Simulation summary

GaN(0001) with three F for every four top Ga atoms, etch step *GaF + *N + HF(g) + H2O(g) → *GaF-F + *N-H + H2O(g), where F is shared with Ga (HF splitting its H-F bond over GaF and N, with H2O as the proton's relay), site with one N atom initially bonded to four Ga atoms (1.95, 1.97, 1.98, 1.99 Å), 1.05 nm² surface cell | r2SCAN+rVV10 (remark: other bonds change too; the polar slab has an unscreened field; the saddle covers only a later part of the step) | Ga-F distance at the transition state (a bond that the reaction forms) 2.09 Å | O-H distance at the transition state (a bond that the reaction forms) 1.58 Å | N-H distance at the transition state (a bond that the reaction forms) 1.44 Å | F-H distance at the transition state (a bond that the reaction breaks) 0.97 Å | O-H distance at the transition state (a bond that the reaction breaks) 1.11 Å | lower bound on the transition state's imaginary frequency 499 cm-1